{"formula": "Na₂PdSe₂", "sg": "Cmc2₁, No. 36", "xc": "r²SCANh", "magnetic moment per atom [μ_B/atom]": 0.00}
{"formula": "Zr₂GeN", "sg": "P6₃/mmc, No. 194", "xc": "DFT (PBEsol)", "compression modulus [GPa]": 169}
{"formula": "SrNb8O14", "sg": "Pbam", "case": "interstitial Cu", "xc": "the study of a defect (r²SCAN, against HSE06's band edges)", "defect formation energy at mid-gap under the most favorable growth conditions [eV]": 2.11, "energy to form the interstitial from its elemental reservoir at a mid-gap Fermi level [eV]": 2.11}
{"formula": "ScMgAl2", "sg": "P4/mmm", "case": "(211) surface", "xc": "DFT (r2SCAN)", "surface energy per unit area [J m⁻²]": 1.43}
{"formula": "PrNi₅B₂", "sg": "Immm, No. 71", "xc": "DFT (r2SCAN)", "G [GPa]": 82, "E [GPa]": 212}
{"formula": "ZrSiO₄", "sg": "I4₁/amd, No. 141", "case": "(100) surface", "xc": "DFT (r2SCAN)", "E_vac − E_VBM [eV]": 7.73}
{"formula": "Mo₃FeB₃", "sg": "Cmcm, No. 63", "case": "(130) surface", "xc": "DFT (r2SCAN)", "remark": "on (130), next to B, Fe and Mo", "r2SCAN dissociative adsorption energy of N₂ (adjacent fragments) [eV]": -2.32}
{"formula": "La₂Rh₅B₄", "sg": "Fmmm, No. 69", "case": "(010) surface", "xc": "RPBE", "adsorption energy of CO calculated with the RPBE functional [eV]": -2.143}
{"formula": "Mg2As2O7", "sg": "C2", "xc": "DFT (r2SCAN)", "ΔH_f [eV/atom]": -2.05}
{"formula": "Mg₃₁WC₄₈", "sg": "Cm, No. 8", "xc": "DFT (r2SCAN)", "mean atomic volume [Å3/atom]": 10.8}
{"formula": "Cs₂AgVS₄", "sg": "Fddd, No. 70", "xc": "r²SCAN+rVV10", "compression modulus [GPa]": 20}
{"formula": "CdSiAsP", "sg": "I212121", "xc": "r²SCAN+rVV10", "energy separation to the next conduction band at the CBM [eV]": 0.42, "minimum energy spacing between the highest and second-highest valence bands near the band edge [eV]": 0.17, "minimum eigenvalue of the hole effective-mass tensor [m_e]": 0.27, "hole effective mass in the heaviest direction [m_e]": 0.53, "depth of the highest opposite-spin valence state below the valence band maximum [eV]": 0.00, "splitting between the top two valence bands at the VBM [eV]": 0.22}
{"formula": "2H-SrNiO₃", "case": "start: r²SCAN", "xc": "G0W0@r²SCAN", "minimum direct gap from r²SCAN-based G₀W₀ [eV]": 2.98, "difference between the direct and fundamental band gaps (G0W0 from r2SCAN) [eV]": 0.18}
{"formula": "Cs₃Mn₂Cl₈", "sg": "R3̄m, No. 166", "xc": "r²SCAN+U+rVV10", "ρ_calc [g/cm^3]": 3.16, "E_compound − E_competing phases [meV per atom]": 87, "total DOS at the Fermi energy [per eV per atom]": 0.70}
{"formula": "HgTi8Sn15O32", "sg": "Cm", "xc": "evGW0", "calculated band-gap energy [eV]": 2.36}
{"formula": "Mg₂HgS₃", "sg": "Cmc2₁, No. 36", "xc": "r²SCAN+rVV10", "ρ_calc [g/cm^3]": 4.08, "E_compound − E_competing phases [meV per atom]": 53, "cohesive energy of the solid [eV/atom]": 3.43}